Crystal, Symmetry, Theory, Calculated Eg^dir [eV]
triclinic C₅₆H₆₂Si₂, P1̄, HSE06+D3(BJ), 1.869